CrRh2Te4 (C2/m): calculated and measured properties

Resistivity at 300 K
- calculated, DFT (PBEsol): 85 μΩ cm
- measured: 1000 μΩ cm (Cr3S4 type, 298 K)